Computed values

PtSn₂VS₈ in P2/m, monoclinic, -2.4% axial strain in the [100] direction
functional: HSE06
remark: doubtful: the cells may be in different spin or electronic states, so their differences needn't come from the stated change
largest spin moment on one atom: 1.113 μB

RhKCsF₆ in P3m1, trigonal, +4.5% shear, axes [0001] and [11̄00]
functional: OFR2
largest spin moment on one atom: 0.695 μB

MnS in P42/mnm
functional: mTASK
largest spin moment on one atom: 4.381 μB
lab value: MnS (α, Fm-3m): ordered moment = 5 μB (for Mn, 4.2 K)

NiAlNa₂O₄ in P2/m, monoclinic, pressurized to 2 GPa
functional: PBEsol+SOC
remark: not the ground state
largest spin moment on one atom: 0.760 μB
largest orbital moment on one atom, in size: 0.042 μB